With r2SCAN meta-GGA, we obtain for Ag2In5Sn in Cm a density of states within about 0.2 eV of the Fermi level of 0.359 states/eV per atom. Calculations on orthorhombic Ba3Ga2Ge2 in Immm with GGA-PBEsol yield a density of states within about 0.2 eV of the Fermi level of 0.456 states/eV per atom, a shear modulus (Hill average) of 22.58 GPa, a Young's modulus (Hill average) of 56.14 GPa, a Poisson's ratio (Hill average) of 0.243, a longitudinal speed of sound in a polycrystal of 3.472 km/s and a transverse speed of sound in a polycrystal of 2.023 km/s. With DFT-LDA, we obtain for a (11-20)-cut slab of Y2CuAs2 (about 8 Å thick (on the ordered crystal's own axes), with Li for the outermost Cu) a density of states within about 0.2 eV of the Fermi level of 0.488 states/eV per atom. With GGA-PBEsol, we obtain for rhombohedral BaAuO2 in R-3m a density of states within about 0.2 eV of the Fermi level of 1.433 states/eV per atom and a mean Fermi velocity of 1.629 10⁵ m/s. With GGA-PBEsol, we obtain for the (100) surface of V4Pd in Fmmm (10.7 Å film) a density of states within about 0.2 eV of the Fermi level of 1.294 states/eV per atom. Calculations on a tetragonal WPtAu(100) slab in P4/nmm (6.9 Å film) with HSE06 hybrid DFT yield a density of states within about 0.2 eV of the Fermi level of 0.485 states/eV per atom. Calculations on a tetragonal Ag2CuSbSe4(100) slab in I-42m (14.3 Å film) with HISS yield a density of states within about 0.2 eV of the Fermi level of 0.334 states/eV per atom. With HSE06 hybrid DFT, we obtain for the (10-10) surface of La3Pd2NiSn3 in P-62m (6.6 Å film) a density of states within about 0.2 eV of the Fermi level of 0.596 states/eV per atom. Calculations on a (10-11) film of Ta2W3Mo2 (about 11 Å thick (on the ordered crystal's own axes), with Al for the outermost Ta) with HSE06 hybrid DFT yield a density of states within about 0.2 eV of the Fermi level of 0.428 states/eV per atom. With MS0, we obtain for the (100) surface of BaMg2AgZn in I4mm (6.8 Å film) (remark: doubtful) a density of states within about 0.2 eV of the Fermi level of 0.752 states/eV per atom. Calculations on an orthorhombic LaFeAl4(001) slab in Pmma (20.7 Å film) with AM05 yield a density of states within about 0.2 eV of the Fermi level of 0.640 states/eV per atom. With rev-vdW-DF2, we obtain for monoclinic ZnInGa in C2/m a density of states within about 0.2 eV of the Fermi level of 0.358 states/eV per atom. With r2SCAN meta-GGA, we obtain for the (100) surface of Sr7Ca3 in P-1 (11.1 Å film) (remark: doubtful) a density of states within about 0.2 eV of the Fermi level of 1.362 states/eV per atom. With GGA-PBEsol, we obtain for a cubic MnCu2Ga(110) slab in Fm-3m (8.3 Å film) a density of states within about 0.2 eV of the Fermi level of 0.462 states/eV per atom and a largest spin moment on one atom of 3.915 μB. Calculations on a monoclinic Sc6GeTe5(010) slab in C2/m (18.3 Å film) with HSE06 hybrid DFT yield a density of states within about 0.2 eV of the Fermi level of 0.489 states/eV per atom. Calculations on a monoclinic CaMg2Zn9(100) slab in C2/m (8.5 Å film) with optB88-vdW yield a density of states within about 0.2 eV of the Fermi level of 0.389 states/eV per atom. Calculations on a two-dimensional structure of monoclinic NiTa2Se6 in C2/m (1 layer) with r2SCAN+D3(BJ) yield a density of states within about 0.2 eV of the Fermi level of 0.167 states/eV per atom. With HISS, we obtain for a monoclinic Ba3Zn4Ge2(110) slab in C2/m (12.4 Å film) a density of states within about 0.2 eV of the Fermi level of 0.431 states/eV per atom. Calculations on a two-dimensional structure of orthorhombic TaCoTe5 in Cmcm (1 layer) with rVV10 yield a density of states within about 0.2 eV of the Fermi level of 0.606 states/eV per atom. With vdW-DF3-opt2, we obtain for the (10-11) surface of ScCo6Ge4Si2 in P6/mmm (7.4 Å film) a density of states within about 0.2 eV of the Fermi level of 0.831 states/eV per atom. Calculations on tetragonal Y2ZrAs3 in I4/mmm with mBEEF yield a density of states within about 0.2 eV of the Fermi level of 0.281 states/eV per atom. Calculations on the (10-10) surface of NbMo2 in P-3m1 (3.9 Å film) with r2SCAN meta-GGA (remark: doubtful) yield a density of states within about 0.2 eV of the Fermi level of 0.856 states/eV per atom. Calculations on a rhombohedral HfTiV2N4(11-20) slab in R3m (7.5 Å film) with r2SCAN meta-GGA yield a density of states within about 0.2 eV of the Fermi level of 0.486 states/eV per atom. Calculations on a two-dimensional structure of monoclinic Hf2TaS3Te3 in Cm (2 layers) with HSE03 yield a density of states within about 0.2 eV of the Fermi level of 0.357 states/eV per atom.